Calculated properties

At the r²SCAN on r²SCAN+rVV10 geometries level, a surface Mo atom (bonded to H and 10 Mo; level with the adsorbate-free surface's top heavy atom; one of 2 alike) beside the adsorbed product of the step B2H6 → H* + B2H5* (B2H6 dissociates at its B-H bond) on bare Mo(110) slab (coverage 0.89 per nm²) (remark: the product may have lower forms) shows a ground-state q_Bader(Mo) of 0.08 e and a q_Bader(Mo) with the core hole (hole charge included) of -0.35 e. According to rev-vdW-DF2 on r²SCAN+rVV10 geometries, the reaction Te-O + NH3 → Te-NH2 + H-O of one molecule with one Te-O bond in TeO₂ in non-crystalline form (at one 1.99 Å bond picked as typical, with the attacked Te bonded to 4 O, and the leaving O to 2 Te at an angle of 123° to the bond) (remark: not checked against measurements; a learned potential made the glass; other bonds change too) has an energy of the molecular precursor state relative to the gas-phase molecule plus the empty glass of 0.28 eV. According to r2SCAN, a Ga atom (bonded to 4 O; 1.58 Å from the defect) at an O vacancy (charge +2; the missing O was bonded to 2 In, 1 Ga and 1 Zn; nearest metals Ga at 1.6 Å, Zn at 2.1 Å, In at 2.6 Å, In at 2.8 Å and Zn at 3.4 Å) in amorphous In-Ga-Zn oxide (In:Ga:Zn = 2:1:2) (remark: such values missed their lab check; a learned potential made the glass) has a C_Q(⁷¹Ga) of 25.0 MHz and an EFG asymmetry parameter η of 0.63. According to r2SCAN, Au_Ta–V_Ta in θ-tantalum nitride (in the lowest form on its migration path) (remark: a rival form or path lies close; not checked against measurements) has a P_min, lowest principal value of the elastic dipole tensor Pij (P > 0 for expansion) of -18.1 eV, a middle principal value of the elastic dipole tensor Pij (positive = expands the crystal) of 6.7 eV and a maximum eigenvalue of the elastic dipole tensor Pij (positive = expansive) of 7.3 eV. At the HSE06 level, Auᵢ in galena (lead sulfide) (remark: a lower state may be missing; this method missed its lab check) shows a most positive thermodynamically stable charge state of 1 e and a lowest charge state that is stable of 0.00 e. At the DD-PBE0 on HSE06 geometries level, Al_Ge in α-quartz germanium dioxide in P3₁21, No. 152 (charge +1, spin 1, about C2 symmetry, nucleus: O with 1 Al at 1.68 Å and 1 Ge at 1.72 Å, 2.72 Å from the atom with the most spin, mean of 2 alike) shows an isotropic hyperfine parameter a for ¹⁷O of -3.59 MHz, a uniaxial hyperfine constant b of the oxygen-17 nucleus (A∥ = a + 2b) of -2.57 MHz, a ¹⁷O quadrupolar coupling constant CQ of -5.57 MHz and an atomic spin population (Voronoi partitioning) of 0.047 electrons. According to r2SCAN, wz-CdSe (P6_3mc) with 2.78% In substitution on the Cd sublattice, 4.9×10²⁰ cm⁻³ (periodic array of neutral dopants, at the undoped r2SCAN+rVV10 lattice, no spin-orbit coupling) (remark: not checked against measurements) has a Fermi energy referenced to the CBM (RBA, dopant-free host, same electron density) of 1.096 eV and a N(EF) of the undoped host with rigid bands filled to the same electron concentration of 1.1e+21 per eV per cm³. According to RPBE at r²SCAN's lattice, a vacancy of Al next to interstitial H in rhombohedral LaAlO3 in R-3c (charge -2, C1 symmetry) (remark: the structure changed as it relaxed) has a bond length r(H–O) in the defect centre of 0.985 Å and a H···O distance from the defect H atom to the nearest acceptor it points toward of 2.102 Å. At the PBEsol on HSE06 geometries level, vanadium (V, which isn't a vacancy) on Si's site next to interstitial H in 4H-SiC in P63mc (4H polytype, charge -1, spin 1/2, on the hexagonal site of Si, about Cs symmetry, nucleus: C with 3 Si at 1.84 to 1.87 Å and 1 V at 2.00 Å, 2.0 Å from the atom with the most spin, mean of 2 alike) (remark: a mean over unlike nuclei or directions) shows an isotropic ¹³C hyperfine coupling constant of -12.9 MHz, a ¹³C anisotropic hyperfine parameter b (A∥ = a + 2b) of 0.96 MHz and an atomic spin population (Voronoi partitioning) of -0.003 electrons. At the harmonic transition-state theory on rev-vdW-DF2 level, the reaction Ni(Me-amd)2* → Ni(CH3NC(CH3)NCH2)(Me-amd)* + H* on Al/Ni-terminated NiAl(110) precovered with 7.3 CH3 per nm² (1.64 nm² cell, Me-amd: N,N'-dimethylacetamidinate) (remark: this method missed its lab check on clean surfaces' barriers; the barrier may be far too high, as the path may not begin at the reactant's lowest pose; the surface itself rearranges; the layer rearranges into a higher form than its reference, and a lower one may exist; may be too fast, as any rise to the separated fragments isn't counted) shows a log10 of the reactive uptake coefficient at 300 °C, excluding site blocking by the layer of -14.7. At the ωB97M-V/SMD//B3LYP-D4 with no outer waters level, [Pb(C₂O₄)₂]²⁻ in aqueous solution (distorted pyramidal, with the ion at the apex, singlet, ligand bound by 4 carboxyl O; ligand, in any protonation state: oxalate) shows a lowest Pb–O(carboxyl) Wiberg bond index of 0.26 and a greatest Wiberg BO of any Pb–O(carboxy) bond of 0.33. At the r2SCAN level, Mn on Nb's site in NbB2 in P6/mmm shows a Bader charge on Mn of 1.05 e, a local magnetic moment on Mn of 3.54 Bohr magnetons, a defect relaxation volume of -1.7 Å^3, a nearest Mn–B separation of 2.42 Å and a nearest Mn–Nb separation of 3.10 Å. According to rev-vdW-DF2//r²SCAN+rVV10, the reaction O-H* + NbF5 → O-NbF4* + HF (first ligand exchange) on hydroxylated α-Al2O3(0001), with 15.3 bridging OH per nm² (1.37 nm² cell) (remark: r2SCAN+rVV10 missed its lab check on barriers; other bonds change too) has an activation energy from the adsorbed state of 0.79 eV. At the rev-vdW-DF2//r²SCAN+rVV10 level, the reaction O-H* + TiCp(OMe)3 → O-Ti(C5H5)(OMe)2* + MeOH (first ligand exchange) on anatase TiO₂(001) surface hydroxylated with 4.7 singly coordinated (terminal) OH per nm² (1.28 nm² cell) (remark: not checked against measurements) shows an adsorption energy before reaction (negative if bound) of -0.84 eV, a reaction energy from separated reactants to separated products of -0.48 eV, a reaction energy at the most stable site found, from separated reactants to separated products of -0.76 eV, a reaction energy excluding product desorption (separated reactants to adsorbed products) of -0.80 eV and a product desorption energy of 0.32 eV. At the r²SCAN with HSE06 band edges level, Auᵢ in ordered Hf₀.₅Zr₀.₅O₂ in P1̄, No. 2 (an ordered alloy, with the pure elements as reservoirs) (remark: a lower state may be missing; not checked against measurements) shows a defect formation energy with EF halfway between the VBM and CBM of 5.44 eV and a most stable charge state with the Fermi level at midgap of 1 e. At the ωB97M-V/C-PCM//B3LYP-D4 level, the aqueous cleavage of the Si-O bond of SiF-O at a corner of the cube Si8O12, whose other corners bear H (a cluster model of SiO2) by water (3 further explicit waters, in pure water, associative path) (remark: this method missed its lab check) shows a Gibbs energy of activation at 25 °C taken as the largest increase from the reactants or any preceding minimum of 70.4 kJ/mol and a lg(k/s⁻¹) per bond from Eyring theory in pure H2O at 25 °C of 0.5.